Task: estimate the HSE12+SOC result for double perovskite MgLa2GeO6 (+1% uniaxial strain along [11-20]).
Answer: uniaxial stress (tension positive) 2.526 GPa